Simulation summary

- Cs4RbAu2Cl3 (space group P2/m): DD-r2SCANH with spin-orbit coupling DD-r²SCANH direct–fundamental gap difference Eg,dir − Eg 0.11 eV
- HgSnP2Se6 (space group P-1): DD-r2SCANH with spin-orbit coupling DD-r²SCANH direct–fundamental gap difference Eg,dir − Eg 0.02 eV
- HgCd3Se4 (space group C2/m): DD-r2SCANH with spin-orbit coupling DD-r²SCANH direct–fundamental gap difference Eg,dir − Eg 0.18 eV
- CaHgOCl2 (space group C2/m): DD-r2SCANH with spin-orbit coupling DD-r²SCANH direct–fundamental gap difference Eg,dir − Eg 0.00 eV